{"formula": "As5 Fe3 Ni6 Pr1", "sg": "Ama2", "xc": "GGA-PBE", "volume per atom [Å3/atom]": 14.4}
{"formula": "rock-salt molybdenum monocarbide", "xc": "CHGNet 0.3.0 (machine-learned potential)", "volume per atom [Å3/atom]": 10.5}